- GeCd2Zn3O6 (R3): HISS electron effective mass m* 1.79 m0
- Na2YLiI5Br (P1): r²SCAN electron effective mass m* 1.92 m0